Simulation summary

| Crystal | Symmetry | Case | Method | Remark | Result |
|---|---|---|---|---|---|
| Ag6Al5 | Cm | - | HSE06 | - | electronic DOS in a window of about ±0.4 eV centered on the Fermi energy 0.272 states/eV per atom |
| TiW2Al5 | P4/mmm | neutral Al_W (next to 12 Al), 32 atoms/cell | N12 | - | electronic DOS in a window of about ±0.4 eV centered on the Fermi energy 0.542 states/eV per atom |
| MgAgSe2O6 | C2/m | Bi_Se, site fraction 1/6 | r2SCAN+D3(BJ) | doubtful: the average over energy may be far from the value at the Fermi level itself, and can even change the other way | electronic DOS in a window of about ±0.4 eV centered on the Fermi energy 0.265 states/eV per atom |
| gold | Fm-3m | Mo_Au, site fraction 1/27 | HLE17 | - | electronic DOS in a window of about ±0.4 eV centered on the Fermi energy 0.261 states/eV per atom; spin polarisation in the vicinity of the Fermi level -11.73 %; total spin magnetic moment of the cell 3.676 Bohr magnetons; maximum local spin moment 3.288 Bohr magnetons |
| Ba2Sr2Zn | I4/mmm | Ca_Ba, doped with 25% calcium | PBEsol | - | electronic DOS in a window of about ±0.4 eV centered on the Fermi energy 1.130 states/eV per atom |
| Bi2Sn3As6 | Cm | - | r²SCAN | doubtful: this method may have relaxed the cell to another structure than the given one | electronic DOS in a window of about ±0.4 eV centered on the Fermi energy 0.236 states/eV per atom |
| Y7Ga3N2 | P2/m | In_Ga (12-fold site), site fraction 1/6 | r2SCAN+SOC | - | electronic DOS in a window of about ±0.4 eV centered on the Fermi energy 0.388 states/eV per atom |
| RuPd7 | Fm-3m | neutral Va_Ru, 32 atoms/cell | HSE06 | - | electronic DOS in a window of about ±0.4 eV centered on the Fermi energy 1.121 states/eV per atom |
| C49 titanium disilicide | - | Sb_Si (12-fold site), site fraction 1/36 | PBEsol | - | electronic DOS in a window of about ±0.4 eV centered on the Fermi energy 0.312 states/eV per atom |
| infinite-layer CaCuO2 | - | P_O, site fraction 1/16 | r2SCAN+D3(BJ) | - | electronic DOS in a window of about ±0.4 eV centered on the Fermi energy 0.280 states/eV per atom |
| Ti3CrN4 | Pmmm | Mn_Ti (site 2 of 2), site fraction 1/12 | HSE06 | - | electronic DOS in a window of about ±0.4 eV centered on the Fermi energy 0.214 states/eV per atom; spin polarisation in the vicinity of the Fermi level -32.12 %; total spin magnetic moment of the cell 14.28 Bohr magnetons; maximum local spin moment 4.064 Bohr magnetons |
| FeCo4Pd6Cu | Pmm2 | - | r²SCAN | - | electronic DOS in a window of about ±0.4 eV centered on the Fermi energy 0.730 states/eV per atom; spin polarisation in the vicinity of the Fermi level -63.12 %; maximum local spin moment 3.362 Bohr magnetons |
| Fe6Co4PdNi | P4mm | Mn_Fe (site 6 of 6), doped with 8.33% manganese | r²SCAN | - | electronic DOS in a window of about ±0.4 eV centered on the Fermi energy 0.607 states/eV per atom; spin polarisation in the vicinity of the Fermi level -57.45 %; total spin magnetic moment of the cell 52.22 Bohr magnetons; maximum local spin moment 3.324 Bohr magnetons |
| FeCo2F6 | P-31m | Al_Co, site fraction 1/6 | HSE06 | doubtful: it relaxed to a cell whose proportions differ from the given one's by over 8% | electronic DOS in a window of about ±0.4 eV centered on the Fermi energy 0.154 states/eV per atom; spin polarisation in the vicinity of the Fermi level -99.91 %; total spin magnetic moment of the cell 2 Bohr magnetons; maximum local spin moment 3.595 Bohr magnetons |
| RhIn4 | P2/m | - | SOGGA | - | electronic DOS in a window of about ±0.4 eV centered on the Fermi energy 0.495 states/eV per atom |
| AuIn2 | Fm-3m | Ge_In, site fraction 1/16 | WC | - | electronic DOS in a window of about ±0.4 eV centered on the Fermi energy 0.333 states/eV per atom |
| Ti3Co2Si3 | Cmcm | - | PBEsol | - | electronic DOS in a window of about ±0.4 eV centered on the Fermi energy 0.785 states/eV per atom |
| Zr2TiNb3N6 | P3m1 | S_N (site 3 of 6), site fraction 1/24 | PBEsol | - | electronic DOS in a window of about ±0.4 eV centered on the Fermi energy 0.355 states/eV per atom |
| ZrNiBi | F-43m | Fe_Ni, site fraction 1/8 | HSE06 | - | electronic DOS in a window of about ±0.4 eV centered on the Fermi energy 0.396 states/eV per atom |
| La7Pt2Te2 | Imm2 | Sr_La (3-fold site), site fraction 1/21 | HSE06 | - | electronic DOS in a window of about ±0.4 eV centered on the Fermi energy 0.770 states/eV per atom |
| Hf3AlC2 MAX phase | P63/mmc | neutral Va_C, 36 atoms/cell | PBEsol | - | electronic DOS in a window of about ±0.4 eV centered on the Fermi energy 0.322 states/eV per atom |
| CuAg5ZnO8 | Immm | - | PBEsol | - | electronic DOS in a window of about ±0.4 eV centered on the Fermi energy 0.467 states/eV per atom; Cu6ZnO8–Ag6ZnO8 mixing energy (Fm-3m endmembers as reference) -0.077 meV per atom |
| ordered TiMnRhGa0.5Al0.5 | P-4m2 | neutral Al_Ga, 32 atoms/cell | N12 | - | electronic DOS in a window of about ±0.4 eV centered on the Fermi energy 0.959 states/eV per atom; spin polarisation in the vicinity of the Fermi level -67.20 %; total spin magnetic moment of the cell 7.374 Bohr magnetons; maximum local spin moment 1.234 Bohr magnetons |
| MgSc2InN | P4/mmm | neutral In-on-Sc antisite, 30-atom cell | LDA | - | electronic DOS in a window of about ±0.4 eV centered on the Fermi energy 0.292 states/eV per atom |